First-principles data

Task: estimate the r2SCAN+rVV10 result for the (110) surface of Bi2WO6 [Pca21].
Answer: semilocal EA 3.95 eV and depth of the valence band maximum below the vacuum level in semilocal DFT 6.45 eV

Task: estimate the r2SCAN meta-GGA result for La5 Sb3 (0001) [P63/mcm, #193].
Answer: specific surface energy 0.76 J/m²

Task: estimate the DFT (PBEsol) result for Au3 Ca3 In1 (301) [Pnma, #62].
Answer: specific surface energy 0.88 J/m²

Task: estimate the RPBE result for Ba1 Ni2 Si1 (001) [Pmmn, #59].
Answer: H adsorption energy (RPBE) -0.226 eV, ΔE_ads(CO) at the RPBE level -1.37 eV and relative adsorption energy Ead(H) − Ead(CO) at the RPBE level 1.14 eV

Task: estimate the RPBE result for the (10-10) surface of manganese mononitride (MnN) [P63/mmc, #194].
Answer: H adsorption energy (RPBE) -0.25 eV

Q: What does DFT-LDA give for Co1 Nb4 Si1 [P4/mcc, #124] (compare: mixture)?
A: The DFT-LDA atomic volume is 15.28 Å3/atom and the energy of formation ΔEf (DFT-LDA) is -0.391 eV atom⁻¹.

Task: estimate the r2SCAN meta-GGA result for Ba3 O7 Ru2 [I4/mmm, #139] (remark: the magnetic order is undecided).
Answer: maximum local magnetic moment 1.14 Bohr magnetons, magnetization 0.28 T, magnitude of the spin polarization at the Fermi level 77 % and E(lowest non-FM order) − E(FM) 1 meV per magnetic atom

Q: What does r2SCAN+rVV10 give for La16 Pd15 Re1 Sb32 [I-42m, #121]?
A: The incompressibility is 72 GPa.

Q: What does r2SCAN meta-GGA give for CrNi31 [I4/mmm]?
A: The formation enthalpy is 0.01 eV atom⁻¹.

Q: What does r2SCAN meta-GGA give for Li1 Rh3 [Imm2, #44]?
A: The volume per atom is 13.2 Å3/atom.

Q: What does r2SCAN+rVV10 give for the (111) surface of SrGa2B2O7 [Cmcm]?
A: The specific surface energy is 1.27 J/m².

Task: estimate the r2SCAN meta-GGA result for Hf3 O8 Sn1 [P-1, #2].
Answer: formation enthalpy -3.30 eV atom⁻¹

Q: What does DFT (PBEsol) give for neutral V_Nd in Ir1 Mg1 Nd4 [F-43m, #216] (in the neodymium-rich limit)?
A: The energy of formation is 1.93 eV.

Task: estimate the r2SCAN meta-GGA result for Ba1 Ca1 F7 Ga1 [P21/c, #14].
Answer: mass per unit volume 4.55 g/cm3, formation energy with respect to competing phases -2 meV atom⁻¹ and atomisation energy per atom 5.06 eV atom⁻¹

Task: estimate the r2SCAN+rVV10 result for Al1 In2 P3 [Cc, #9].
Answer: mass per unit volume 4.10 g/cm3, formation energy with respect to competing phases 3 meV atom⁻¹ and atomisation energy per atom 3.76 eV atom⁻¹

Q: What does r2SCAN meta-GGA give for neutral V_O in Ga1 In1 O5 Zn2 [P63/mmc, #194] (in the oxygen-rich limit)?
A: The energy of formation is 4.49 eV.

Q: What does r2SCAN meta-GGA give for Ba3Ga2N4 [Pnna]?
A: The total magnetic moment per atom is 0.00 μB/atom.

Q: What does r2SCAN meta-GGA give for Al2 Si1 Zr1 [I-4m2, #119]?
A: The total magnetic moment per atom is 0.00 μB/atom.

Q: What does r2SCAN meta-GGA give for Bi23 Se24 Tc1 Te24 (001) [Cm, #8]?
A: The specific surface energy is 0.22 J/m².

Task: estimate the HSE06 hybrid DFT result for Mn5 O13 Sr5 [P4/m, #83].
Answer: theoretical band-gap energy 1.98 eV

Task: estimate the r2SCAN meta-GGA result for Ba2 O13 Ti6 [C2/m, #12].
Answer: mass per unit volume 4.79 g/cm3, formation energy with respect to competing phases -9 meV atom⁻¹ and atomisation energy per atom 6.65 eV atom⁻¹

Task: estimate the HSE06+D3 result for Mg2In2Se4S [P-3m1].
Answer: total magnetic moment per atom 0.00 μB/atom

Q: What does r2SCANh give for Ag4 Ir3 Ni1 O32 S8 [P-1, #2]?
A: The volume per atom is 12.5 Å3/atom.

Q: What does r2SCAN+rVV10 give for boron nitride (BN) [F-43m, #216]?
A: The modulus of rigidity is 405 GPa and the Young's modulus E is 905 GPa.
When it is measured, the shear modulus is 405 GPa (cubic, polycrystal, 298 K) and the Young's modulus is 890 GPa (cubic, polycrystal, sintered single-phase compact).

Task: estimate the the study of adsorption in HSE06+D4 (starting from r2SCAN's structures) result for Ba3 Ga4 O9 (100) [P-1, #2].
Answer: E_ads of OH (HSE06+D4) 1.16 eV

Q: What does r2SCAN+rVV10 give for L12 NbZn3 (110)?
A: The vacuum work function is 4.21 eV.

Task: estimate the DD-r2SCANH with spin-orbit coupling result for Cd1 Cu2 O4 [I41/a, #88].
Answer: Eg^dir − Eg (DD-r2SCANH) 0.00 eV

Q: What does derived from HSE06, and from the study of doping limits (r2SCAN, against HSE06's band edges) give for Ca3 F3 N1 [Pm-3m, #221]?
A: The energy span from the hole-doping limit to the electron-doping limit is 2.51 eV.

Task: estimate the r2SCAN meta-GGA result for Cd3 Li3 Sn1 [R-3m, #166].
Answer: modulus of rigidity 25 GPa and Young's modulus E 63 GPa

Q: What does r2SCAN+rVV10 give for Sn15ReTe16 [R3m]?
A: The modulus of rigidity is 17 GPa and the Young's modulus E is 44 GPa.

Task: estimate the r2SCAN meta-GGA result for Pd3 Se8 Ta2 [Pbam, #55].
Answer: formation enthalpy -0.71 eV atom⁻¹

Task: estimate the r2SCAN meta-GGA result for double perovskite tricalcium tungstate.
Answer: mass per unit volume 5.18 g/cm3, formation energy with respect to competing phases 9 meV atom⁻¹ and atomisation energy per atom 6.18 eV atom⁻¹